Computed values

| crystal | case | method | remark | result |
|---|---|---|---|---|
| reaction of the H2F3⁻ anion with Si(OH)F2–OSi(OH)3 (model compound for SiO2) that cleaves the Si–O linkage in water | extra explicit waters: 3, etchant: 1 M, mechanism: associative | ωB97M-V/SMD//B3LYP-D4 | this method missed its lab check | E_elec(RC) rel. to isolated reactants -77.2 kJ mol⁻¹; E_el(TS1, Si-F formation) − E_el(separated reactants) -59.5 kJ mol⁻¹; electronic energy change from the separated reactants to the first intermediate (adduct) -98.3 kJ mol⁻¹; ΔE(TS2, H transfer) relative to separated reactants -74.3 kJ mol⁻¹; electronic energy of the second reaction intermediate (adduct) measured from the reactants at infinite separation -93.4 kJ mol⁻¹; electronic energy of the third transition state relative to the separated reactants, Si-F forms and H transfer -74.9 kJ mol⁻¹ |
| aqueous cleavage of the Ge-Ge bond of Ge(OGeH3)(GeH3)2-GeH3 (a cluster model of germanium under its native oxide) by F⁻ | direct reaction in 1 M etchant without forming an adduct, 3 extra explicit solvent waters | ωB97M-V/SMD//B3LYP-D4 | this method missed its lab check | E_elec(RC) rel. to isolated reactants -39.9 kJ mol⁻¹; electronic energy of the reaction intermediate (bond broken, new group bound to the centre) relative to the isolated reactants 41.3 kJ mol⁻¹; relative electronic energy of TS2 (Ge-O forming and H transfer) vs. separated reactants 72.0 kJ mol⁻¹; ΔE_el(separated reactants → product complex) -23.1 kJ mol⁻¹ |
| Si-N cleavage by F⁻(aq) + NH4⁺(aq) in Si(NHSiH3)F2-NHSiH3 (SiN cluster model) | microsolvated by 3 additional H2O, c(preassociated etchant) = 1 mol/L, associative path | ωB97M-V/SMD//B3LYP-D4 | this method missed its lab check | E_elec(RC) rel. to isolated reactants -37.8 kJ mol⁻¹; E_el(TS1, Si-F formation) − E_el(separated reactants) -29.7 kJ mol⁻¹; electronic energy change from the separated reactants to the first intermediate (adduct) -83.8 kJ mol⁻¹; ΔE(TS2, H transfer) relative to separated reactants -30.0 kJ mol⁻¹; electronic energy of the second reaction intermediate (adduct) measured from the reactants at infinite separation -53.2 kJ mol⁻¹; electronic energy of the third transition state (formation of the Si–O bond) with respect to the isolated reactants -26.5 kJ mol⁻¹ |
| aqueous-phase hydrolysis of the Si-Ge linkage by water in the SiH2(GeH3)-GeH3 cluster representing SiGe | no added explicit waters, c(etchant) = 1 mol dm⁻³, adduct-free direct pathway | ωB97M-V/SMD//B3LYP-D4 | this method missed its lab check | E_elec(RC) rel. to isolated reactants -10.4 kJ mol⁻¹; electronic energy of the transition state in which Si-O forms, Si-Ge breaks and one H is transferred, measured from the separated reactants 132.9 kJ mol⁻¹; ΔE_el(separated reactants → product complex) -55.3 kJ mol⁻¹ |
| the aqueous cleavage of the Si-N bond of Si(OH)3-NH2 (a cluster model of silicon nitride) by OH⁻ | 6 further explicit waters, etchant at 1 mol/L, associative path | ωB97M-V/SMD//B3LYP-D4 | this method missed its lab check | E_elec(RC) rel. to isolated reactants -88.0 kJ mol⁻¹; electronic energy change from the isolated reactants to the first TS (silicon–oxygen bond formation and 2 hydrogen transfers) -34.9 kJ mol⁻¹; adduct-intermediate electronic energy measured from the reactants at infinite separation -86.6 kJ mol⁻¹; ΔE_elec of the Si–N bond-breaking transition state TS2 vs. separated reactants -75.5 kJ mol⁻¹; ΔE_el(separated reactants → product complex) -132.8 kJ mol⁻¹ |
| aqueous cleavage of the Ge-Ge bond of Ge(OGeH3)2(GeH3)-GeH3 (a cluster model of germanium under its native oxide) by water | associative mechanism, in pure water, 3 extra water molecules treated explicitly | ωB97M-V/SMD//B3LYP-D4 | this method missed its lab check | E_elec(RC) rel. to isolated reactants -45.0 kJ mol⁻¹; electronic energy change from the isolated reactants to the first TS (germanium–oxygen bond formation and 2 hydrogen transfers) 47.2 kJ mol⁻¹; electronic energy change from the separated reactants to the first intermediate (adduct) 39.9 kJ mol⁻¹; ΔE‡_elec (separated reactants → TS2, Ge–Ge bond rupture) 81.8 kJ mol⁻¹; E_elec rel. to isolated reactants (2nd intermediate, bond broken, new group on centre) 71.6 kJ mol⁻¹; relative electronic energy of TS3 (H transfer, separated reactants set to zero) 75.2 kJ mol⁻¹ |
| H3PO4-assisted Si-Ge hydrolysis step in aqueous etching of SiGe (modeled by the SiH3-GeH3 cluster) | direct reaction in 1 M etchant without forming an adduct, 3 extra explicit solvent waters | ωB97M-V/SMD//B3LYP-D4 | this method missed its lab check | E_elec(RC) rel. to isolated reactants -20.4 kJ mol⁻¹; electronic energy of the first transition state relative to the separated reactants (Si-O forms, Si-Ge breaks and H transfer) 68.1 kJ/mol; electronic energy of the reaction intermediate (bond broken, new group bound to the centre) relative to the isolated reactants 61.5 kJ mol⁻¹; electronic energy ΔE of the second TS (transfer of 2 H) measured from the separated reactants 69.6 kJ mol⁻¹; ΔE_el(separated reactants → product complex) -73.1 kJ mol⁻¹ |
| aqueous-phase hydrolysis of the Si-O linkage by water in the Si(OH)F2-OSiH3 cluster representing SiO2 | associative mechanism, in pure water, 2 extra water molecules treated explicitly | ωB97M-V/SMD//B3LYP-D4 | this method missed its lab check | E_elec(RC) rel. to isolated reactants -39.3 kJ mol⁻¹; electronic energy of TS1 (Si–O bond formation and H transfer) relative to the separated reactants -4.2 kJ mol⁻¹; electronic energy change from the separated reactants to the first intermediate (adduct) -31.0 kJ mol⁻¹; ΔE(TS2, H transfer) relative to separated reactants -17.3 kJ mol⁻¹; electronic energy of the second reaction intermediate (adduct) measured from the reactants at infinite separation -22.6 kJ mol⁻¹; electronic energy ΔE of the third TS (rupture of the Si–O bond) measured from the isolated reactants -17.1 kJ mol⁻¹ |